Simulation summary

crystal & case & method & remark & result \\
\hline
Mo(110) surface reaction step Al(CH$_3$)$_3$Cl(s) + MoO$_2$Cl(s) → Al(CH$_3$)$_2$Cl(s) + MoO$_2$(CH$_3$)Cl(s), with (s) denoting an adsorbed surface species & - & harmonic transition-state theory on r²SCAN+rVV10//rev-vdW-DF2 & the same calculation in rev-vdW-DF2 missed its lab check on barriers; only an estimate, as no saddle converged; further bonds break past the saddle & log10 of the reverse rate constant in s⁻¹ at 300 °C, per site at unit coverages 3.0 \\
reaction Rh(EtCp)(cod)* → Rh(cod)* + (EtCp)* on Rh(111) & cod: 1,5-cyclooctadiene & harmonic transition-state theory on RPBE//rev-vdW-DF2 & the path may rise further; only an estimate, as no saddle converged & log10 of the reverse rate constant in s⁻¹ at 300 °C, per site at unit coverages -6.2; log10 of the reaction probability per gas-surface collision at 300 °C -15.0 \\